First-principles data

r²SCAN run on Zn(IO3)2 in #4, at 300 K finished: lattice thermal conductivity along the a axis = 1.9 W/m-K, κ_lat (b axis) = 1.2 W/m-K, phonon thermal conductivity parallel to c = 1.7 W/m-K
r2SCAN+rVV10 run on Ba3NbP3O in #62, at 300 K finished: lattice thermal conductivity along the a axis = 2.9 W/m-K, κ_lat (b axis) = 2.7 W/m-K, phonon thermal conductivity parallel to c = 1.7 W/m-K
r²SCAN run on RbGaPH in #156, at 300 K finished: phonon thermal conductivity = 2.8 W/m-K, phonon thermal conductivity of the isotopically pure crystal = 2.9 W/m-K, polycrystalline lattice thermal conductivity (100 nm grain size) = 2.3 W/m-K, lattice contribution to the thermal diffusivity = 1.9 mm²/s, constant-volume volumetric heat capacity ρc_v = 1.48 MJ/(m³ K), mode-heat-capacity-weighted average anharmonic linewidth as a percentage of frequency = 2.6
r²SCAN run on Ca2Sb2O7 in #227, at 300 K finished: phonon thermal conductivity = 11 W/m-K, phonon thermal conductivity of the isotopically pure crystal = 11 W/m-K, polycrystalline lattice thermal conductivity (100 nm grain size) = 6.5 W/m-K, lattice contribution to the thermal diffusivity = 4.6 mm²/s, constant-volume volumetric heat capacity ρc_v = 2.49 MJ/(m³ K), mode-heat-capacity-weighted average anharmonic linewidth as a percentage of frequency = 1.2
r2SCAN+U run on CsMnGa2(PO4)3·2H2O in C2/c, at 300 K finished: lattice thermal conductivity along the a axis = 1.7 W/m-K, κ_lat (b axis) = 1.6 W/m-K, phonon thermal conductivity parallel to c = 2.1 W/m-K
r2SCAN+rVV10 run on K2AgSb in #63, at 300 K finished: lattice thermal conductivity along the a axis = 0.99 W/m-K, κ_lat (b axis) = 0.99 W/m-K, phonon thermal conductivity parallel to c = 1.3 W/m-K
r²SCAN run on SrY2Si3O10 in #2, at 600 K finished: phonon thermal conductivity = 1.8 W/m-K, phonon thermal conductivity of the isotopically pure crystal = 1.9 W/m-K, polycrystalline lattice thermal conductivity (100 nm grain size) = 1.7 W/m-K, lattice contribution to the thermal diffusivity = 0.65 mm²/s, constant-volume volumetric heat capacity ρc_v = 2.85 MJ/(m³ K), mode-heat-capacity-weighted average anharmonic linewidth as a percentage of frequency = 3.9
r2SCAN+rVV10 run on YScSe3 in #146, at 600 K finished: lattice thermal conductivity along the a axis = 1.8 W/m-K, κ_lat (b axis) = 1.8 W/m-K, phonon thermal conductivity parallel to c = 1.5 W/m-K
r²SCAN run on CF-type CaAl2O4, at 300 K finished: lattice thermal conductivity along the a axis = 11 W/m-K, κ_lat (b axis) = 22 W/m-K, phonon thermal conductivity parallel to c = 9.7 W/m-K
r2SCAN+rVV10 run on Ca5Sb2Te2 in #64, at 600 K finished: phonon thermal conductivity = 0.62 W/m-K, phonon thermal conductivity of the isotopically pure crystal = 0.62 W/m-K, polycrystalline lattice thermal conductivity (100 nm grain size) = 0.56 W/m-K, lattice contribution to the thermal diffusivity = 0.47 mm²/s, constant-volume volumetric heat capacity ρc_v = 1.32 MJ/(m³ K), mode-heat-capacity-weighted average anharmonic linewidth as a percentage of frequency = 6.8
r2SCAN+rVV10 run on 1T-ZrSe2, at 300 K finished: phonon thermal conductivity = 8.1 W/m-K, phonon thermal conductivity of the isotopically pure crystal = 8.2 W/m-K, polycrystalline lattice thermal conductivity (100 nm grain size) = 4.8 W/m-K, lattice contribution to the thermal diffusivity = 5.2 mm²/s, constant-volume volumetric heat capacity ρc_v = 1.54 MJ/(m³ K), mode-heat-capacity-weighted average anharmonic linewidth as a percentage of frequency = 1.8
r²SCAN run on Na6CdO4 in #137, at 300 K finished: lattice thermal conductivity along the a axis = 3.5 W/m-K, κ_lat (b axis) = 3.5 W/m-K, phonon thermal conductivity parallel to c = 3.3 W/m-K
r²SCAN run on Na4TlIn3O8 in #166, at 300 K finished: phonon thermal conductivity = 6.0 W/m-K, phonon thermal conductivity of the isotopically pure crystal = 6.0 W/m-K, polycrystalline lattice thermal conductivity (100 nm grain size) = 4.0 W/m-K, lattice contribution to the thermal diffusivity = 2.2 mm²/s, constant-volume volumetric heat capacity ρc_v = 2.77 MJ/(m³ K), mode-heat-capacity-weighted average anharmonic linewidth as a percentage of frequency = 2.8
r²SCAN run on V5Si3 in I4/mcm, at 300 K (remark: metallic, and in good metals electrons carry most of the heat; the lattice part leaves out scattering by electrons, so may be too high) finished: phonon thermal conductivity = 16 W/m-K, phonon thermal conductivity of the isotopically pure crystal = 16 W/m-K, polycrystalline lattice thermal conductivity (100 nm grain size) = 10 W/m-K, lattice contribution to the thermal diffusivity = 5.9 mm²/s, constant-volume volumetric heat capacity ρc_v = 2.74 MJ/(m³ K), mode-heat-capacity-weighted average anharmonic linewidth as a percentage of frequency = 0.51 [observed: thermal conductivity = 13 W/(m K) (293 K)]
r2SCAN+U run on CaVSi2O6 in #15, at 600 K finished: lattice thermal conductivity along the a axis = 3.7 W/m-K, κ_lat (b axis) = 3.3 W/m-K, phonon thermal conductivity parallel to c = 5.8 W/m-K
r²SCAN run on hexagonal Ga2S3 in P61, at 600 K finished: lattice thermal conductivity along the a axis = 2.9 W/m-K, κ_lat (b axis) = 2.9 W/m-K, phonon thermal conductivity parallel to c = 3.1 W/m-K